Computed values

formula & symmetry & method & result \\
\hline
orthorhombic AuPd$_{2}$Zr & Pmmn & r2SCAN & calculated band gap with spin-orbit coupling 0.00 eV \\
monoclinic InBeKF$_{4}$ & P2$_{1}$/m & r2SCAN+rVV10 & field gradient Vzz (K) -2.31 ×10²¹ V/m²; field gradient's asymmetry (K) 0.54; quadrupole coupling size (K) 3.36 MHz; highest NQR line (K) 1.76 MHz; field gradient Vzz (Be) 0.22 ×10²¹ V/m²; field gradient's asymmetry (Be) 0.81 \\
triclinic Na$_{2}$NiCO$_{7}$P & P1 & r2SCAN+U & mean Bader basin volume (Na) 8.4 Å³; mean Bader basin volume (Ni) 8.3 Å³; mean Bader basin volume (C) 3.3 Å³; mean Bader basin volume (P) 2.8 Å³; mean Bader basin volume (O) 15.6 Å³ \\
hexagonal PtIr$_{2}$Mg$_{3}$Y$_{3}$ & P$\bar{6}$2m & r2SCAN & elastic constant (C11) 138 GPa; elastic constant (C12) 68.7 GPa; elastic constant (C13) 81.2 GPa; elastic constant (C33) 130 GPa; elastic constant (C44) 45.9 GPa \\
rhombohedral SnMn$_{3}$Cl$_{8}$ & R$\bar{3}$m & r2SCAN+U+rVV10 & calculated band gap 3.33 eV \\
orthorhombic TiLaAsO$_{2}$ & Cmcm & r2SCAN & colour CIELAB (L*) 64; colour CIELAB (a*) 3; colour CIELAB (b*) -6; colour CIELAB (C*) 7 \\
trigonal TaCrYO$_{6}$ & P$\bar{3}$1c & r2SCAN+U & mean Bader basin volume (Y) 12.7 Å³; mean Bader basin volume (Cr) 6.7 Å³; mean Bader basin volume (Ta) 8.9 Å³; mean Bader basin volume (O) 13.5 Å³ \\
orthorhombic Pt$_{5}$Ti & Cmmm & r2SCAN & interband ε2 (0.5 eV) 103; interband ε2 (0.75 eV) 49; interband ε2 (1 eV) 39; interband ε2 (1.25 eV) 36; interband ε2 (1.5 eV) 37; interband ε2 (2 eV) 43 \\
cubic Ni$_{7}$Ge & Fm$\bar{3}$m & r2SCAN & states at the Fermi level per eV per atom of its element (Ni 3d) 0.88; states at the Fermi level per eV per atom of its element (Ge 4s) 0.038; states at the Fermi level per eV per atom of its element (Ge 4p) 0.16 \\
monoclinic SnCo$_{2}$Y$_{2}$ & C2/c & r2SCAN & mean Bader basin volume (Y) 16.4 Å³; mean Bader basin volume (Co) 20.2 Å³; mean Bader basin volume (Sn) 28.3 Å³ \\
monoclinic CuRhSr$_{3}$ & P2$_{1}$/m & r2SCAN & states at the Fermi level 0.38 per eV per atom \\
Zr3FeIr2Ga2Al & Cm & r2SCAN & states at Fermi level with spin-orbit coupling 0.27 per eV per atom \\